Calculated properties

Formula & System & Functional & Remark & Result \\
\hline
OH-terminated amorphous SiO₂ (4.1 OH nm⁻²) & reaction O-H* + Mn(iPr-amd)2 → O-Mn(iPr-amd)* + HiPr-amd (Mn(iPr-amd)2 = bis(N,N'-diisopropylacetamidinato)manganese), 1.45 nm² surface unit cell, gas-phase pressure of 10 Pa & transition-state theory on HSE06-D3(BJ)//r2SCAN+rVV10 & not checked against measurements; an upper limit; one patch of a glass that a learned potential made; the slab has a lower form & Arrhenius desorption energy E_des of the gaseous product, T = 250 °C 1.77 eV; log10 of the rate coefficient for desorption of the gaseous product in s⁻¹ at 250 °C 2.8 \\
clean Cu(111) surface & reaction C4H9S* + H2O → Et2S + OH* at a full inhibitor layer of diethyl sulfide (bound by Et2S → C4H9S* + ½ H2; 2.7 per nm²), 1.48 nm² surface unit cell, gas-phase pressure of 10 Pa & transition-state theory on rev-vdW-DF2//r2SCAN+rVV10 & r2SCAN+rVV10 missed its lab check on layers' densities and losses & Arrhenius Ea of the reaction from the adsorbed state at 250 °C 0.54 eV; log k (base 10, k in s⁻¹) for the surface reaction from the adsorbed state at 250 °C 6.5; log10 of the rate constant of the reverse reaction in s⁻¹ at 250 °C 3.7; Arrhenius desorption energy E_des of the gaseous product, T = 250 °C 0.74 eV; log10 of the rate coefficient for desorption of the gaseous product in s⁻¹ at 250 °C 10.5; log10 of the reaction probability per surface collision at 250 °C -6.1 \\
TiN(111) whose next N layer is entirely O, with one O in three carrying H, and with the surface product of O-H* + MoOF₄ → O-MoOF₃* + HF & reaction MoOF3* + H2 → MoHF3(OH)*, 0.93 nm² of surface per supercell & r2SCAN+rVV10 & not checked against measurements & activation barrier relative to the adsorbed state 1.64 eV; TS energy relative to separated reactants 1.54 eV; reaction energy from the separated reactants to the adsorbed products, with the surface annealed 0.50 eV \\
amorphous HfO2 with 6.7 OH per nm² & reaction [C6H6N]* + Hf(NO3)4 → NO3* + [C6H6N]Hf(NO3)3 at a full inhibitor layer of aniline (bound by aniline + OH* → C6H6N* + H2O; 4.2 per nm²), less one molecule per cell,, 1.19 nm² cell & rev-vdW-DF2//r2SCAN+rVV10 & not checked against measurements; in the adsorbed product the ligand only bridges to the surface; one patch of a glass that a learned potential made & ΔE, separated reactants → adsorbed products -0.30 eV \\
clean Ru(0001) surface & tris(tert-butoxy)(hydroxy)silane adsorbed on a full inhibitor layer of aniline (bound by aniline → C6H6N* + ½ H2; 1.9 per nm²), less one molecule per cell,, 1.57 nm² of surface per supercell & optB88-vdW//r2SCAN+rVV10 & not checked against measurements & energy change on adsorption of the intact molecule (negative if bound) -1.83 eV \\
clean W(110) surface & reaction Hf(MeCp)2Me(OMe) → C14H19HfO* + H* (by C-H scission; Hf(MeCp)2Me(OMe) = methoxo(methyl)bis(methylcyclopentadienyl)hafnium) at a full inhibitor layer of aniline (bound by aniline → C6H6N* + ½ H2; 2.7 per nm²), 1.48 nm² of surface per supercell & optB88-vdW//r2SCAN+rVV10 & not checked against measurements & TS energy relative to separated reactants -0.01 eV; activation barrier relative to the adsorbed state 1.17 eV; change in transition-state energy due to the inhibitor (inhibited − uninhibited, most favorable site on each) 2.22 eV; ΔE, separated reactants → adsorbed products -0.91 eV \\